amorphous InGaZnO₄ with one added water molecule (intact or forming two hydroxyl groups), charge 0, as two hydroxyls, with O bonded to Zn at 2.01 Å, Zn at 2.06 Å, In at 2.20 Å, and O bonded to Ga at 2.02 Å, In at 2.12 Å by r²SCAN (remark: a learned potential made the glass) -> highest harmonic wavenumber of the defect's atoms, with the host held 3806 cm-1, mean Bader charge of that O -1.27 e
rutile-structured TiO₂ with 2 aluminum substituted for titanium and 1 missing oxygen atom per 16 formula units, lowest arrangement found, (100) film clamped to the lattice of RuO2, space group P1, the ideal rutile cell's axes by LDA (remark: the same calculation in r2SCAN+rVV10 missed its lab check; the rutile cell can't hold a distortion that may lower it; the cell is polar, so this may be a frozen ferroelectric's response; r2SCAN+rVV10 missed a lab check of how strain shifts anatase's soft mode; undoped rutile TiO2 comes out much too soft) -> soft-mode frequency along a 53 cm-1, soft-mode frequency along b 53 cm-1, soft-mode frequency along c 92 cm-1, soft-mode share of the ionic permittivity along a 0.13, soft-mode share of the ionic permittivity along b 0.13, soft-mode share of the ionic permittivity along c 0.24
amorphous SiO2 with 4.1 OH per nm², C atom (bonded to 2 H, N and C; C-N 1.46 Å, C-C 1.52 Å; one of 3 alike) of intact adsorbed Hf(NEtMe)4, coverage 0.69 per nm² by r2SCAN+rVV10 (remark: one small patch, and a learned potential made the glass; the surface is metastable, as it has a lower form; at best metastable, as a reacted form is lower) -> shortest bond length C-H 1.09 Å, longest bond length C-H 1.10 Å, height above the adsorbate-free surface's top heavy atom 0.5 Å
gaseous SeMe(SMe), name: (methanethiolato)(methyl)selenium by ωB97M-V//ωB97X-D3(BJ) -> change in the cation's energy on relaxing from the neutral's geometry -0.74 eV